Simulation summary

Task: estimate the HSE06 on r2SCAN+rVV10 geometries result for polar orthorhombic (Pca21) HfO2 with Sc on 12.5% of the cation sites and Ta on 12.5% of the cation sites (stress-free, one quasi-random Hf24Sc4Ta4O64 cell, uniform polarization reversal with the polar and spacer layers swapping roles) (remark: not checked against measurements; may be too low, as this method's own top may lie elsewhere).
Answer: switching barrier 34.4 meV per formula unit

Task: estimate the HSE06 on r2SCAN+rVV10 geometries result for Al,Ce-codoped polar orthorhombic (Pca2_1) ZrO₂ with Al on 6.25% and Ce on 3.12% of the cation sites and compensating vacancies on 1.56% of the O sites (fully relaxed at zero stress, one Zr₂₉Al₂CeO₆₃ special quasirandom structure, uniform switching path that exchanges the polar and spacer layers) (remark: not checked against measurements).
Answer: switching barrier 29.1 meV per formula unit

Q: What does HSE06 on r2SCAN+rVV10 geometries give for polar orthorhombic (Pca21) Hf0.5Zr0.5O2 with Y on 6.25% of the cation sites and compensating vacancies on 1.56% of the O sites (stress-free, one quasi-random Hf15Zr15Y2O63 cell, lowest unconstrained path found for polarization reversal in 32 formula units) (remark: not checked against measurements)?
A: The switching barrier is 39.0 meV per formula unit.

Q: What does r²SCAN give for polar orthorhombic (Pca21) ZrO2 with Te on 6.25% of the cation sites (stress-free, one quasi-random Zr30Te2O64 cell, uniform polarization reversal with the polar and spacer layers swapping roles) (remark: not checked against measurements; the saddle didn't fully converge; another path to the same state is lower)?
A: The switching barrier is 84.9 meV per formula unit.

Q: What does GGA-PBEsol give for polar orthorhombic (Pca21) Hf0.5Zr0.5O2 with Gd on 6.25% of the cation sites and compensating vacancies on 1.56% of the O sites ((001) film at -3% biaxial strain, one quasi-random Hf15Zr15Gd2O63 cell, uniform polarization reversal with the polar and spacer layers swapping roles) (remark: not checked against measurements)?
A: The switching barrier is 49.9 meV per formula unit, the energy of the reversed state relative to the start, with the dopants left in place is 27.8 meV per formula unit and the spontaneous polarization (half the charge switched along c) is 57.4 μC/cm².

Task: estimate the LDA result for In-doped wurtzite AlN (16.7% of cations replaced), dopants in full columns along [0001] (unstressed, Al₄₀In₈N₄₈ simulation cell, collective (uniform) polarization switching through a layered hexagonal intermediate structure) (remark: not checked against measurements).
Answer: switching barrier 299.1 meV per formula unit, energy of the reversed state relative to the start, with the dopants left in place 0.0 meV per formula unit and spontaneous polarization (half the charge switched along c) 131.2 μC/cm²

Task: estimate the GGA-PBEsol result for polar orthorhombic (Pca21) HfO2 with Ce on 6.25% of the cation sites ((111) film at +3% biaxial strain, one quasi-random Hf30Ce2O64 cell, uniform polarization reversal with the polar and spacer layers swapping roles) (remark: not checked against measurements).
Answer: switching barrier 40.9 meV per formula unit, energy of the reversed state relative to the start, with the dopants left in place 0.0 meV per formula unit and spontaneous polarization (half the charge switched along c) 42.9 μC/cm²

Task: estimate the LDA result for magnesium- and vanadium-codoped wurtzite AlN, with 16.7% and 8.33% of cation sites occupied, respectively (zero external stress, single Al₃₆Mg₈V₄N₄₈ SQS cell, lowest-lying free (unconstrained) switching path found, 48-f.u. cell) (remark: not checked against measurements).
Answer: switching barrier 81.6 meV per formula unit

Task: estimate the r²SCAN result for cation-deficient wurtzite Zn₀.₆₇Mg₀.₃₃O with 2.08% of cation sites vacant to compensate Sn on 2.08% of cation sites (cell relaxed to zero stress, single Zn₃₀Mg₁₆SnO₄₈ SQS, all units switched together via the layered hexagonal phase) (remark: not checked against measurements).
Answer: switching barrier 28.1 meV per formula unit, energy of the reversed state relative to the start, with the dopants left in place 2.2 meV per formula unit and spontaneous polarization (half the charge switched along c) 73.8 μC/cm²

Q: What does r2SCAN+rVV10 give for polar orthorhombic (Pca21) Hf0.5Zr0.5O2 with Ga on 6.25% of the cation sites and compensating vacancies on 1.56% of the O sites ((111) film at +1% biaxial strain, one quasi-random Hf15Zr15Ga2O63 cell, uniform polarization reversal through the tetragonal structure) (remark: not checked against measurements; the tetragonal structure is distorted)?
A: The switching barrier is 42.6 meV per formula unit, the energy of the reversed state relative to the start, with the dopants left in place is 35.4 meV per formula unit, the spontaneous polarization (half the charge switched along c) is 42.5 μC/cm² and the spontaneous polarization (normal to the film) is 24.5 μC/cm².

Task: estimate the LDA result for polar orthorhombic (Pca21) Hf0.5Zr0.5O2 with Ti on 25% of the cation sites (stress-free, one quasi-random Hf12Zr12Ti8O64 cell, uniform polarization reversal through the tetragonal structure) (remark: not checked against measurements; the tetragonal structure is no minimum here, so the path may pass by others).
Answer: switching barrier 50.3 meV per formula unit, energy of the reversed state relative to the start, with the dopants left in place -7.4 meV per formula unit and spontaneous polarization (half the charge switched along c) 58.7 μC/cm²

Task: estimate the r²SCAN result for Er-doped wurtzite GaN with Er on 25% of cation sites (zero external stress, single Ga₃₆Er₁₂N₄₈ SQS cell, lowest-lying free (unconstrained) switching path found, 48-f.u. cell) (remark: not checked against measurements).
Answer: switching barrier 91.2 meV per formula unit

Q: What does HSE06 on r2SCAN+rVV10 geometries give for wurtzite AlN with B on 4.17% of the cation sites ((0001) film at +1% biaxial strain, one quasi-random Al46B2N48 cell, lowest unconstrained path found for polarization reversal in 48 formula units) (remark: not checked against measurements)?
A: The switching barrier is 80.5 meV per formula unit.

Task: estimate the LDA result for cation-deficient wurtzite AlN with 2.08% of cation sites vacant to compensate Hf on 6.25% of cation sites (zero external stress, single Al₄₄Hf₃N₄₈ SQS cell, lowest-lying free (unconstrained) switching path found, 48-f.u. cell) (remark: not checked against measurements).
Answer: switching barrier 81.0 meV per formula unit

Q: What does LDA give for wurtzite Al0.75Sc0.25N with Si on 6.25% of the cation sites and compensating vacancies on 2.08% of the cation sites (stress-free, one quasi-random Al32Sc12Si3N48 cell, uniform polarization reversal through the layered hexagonal structure) (remark: not checked against measurements)?
A: The switching barrier is 95.1 meV per formula unit, the energy of the reversed state relative to the start, with the dopants left in place is -1.6 meV per formula unit and the spontaneous polarization (half the charge switched along c) is 116.6 μC/cm².

Q: What does GGA-PBEsol give for Y-doped wurtzite Ga₀.₇₅Sc₀.₂₅N with Y on 12.5% of cation sites (zero external stress, single Ga₃₀Sc₁₂Y₆N₄₈ SQS cell, lowest-lying free (unconstrained) switching path found, 48-f.u. cell) (remark: not checked against measurements)?
A: The switching barrier is 64.4 meV per formula unit.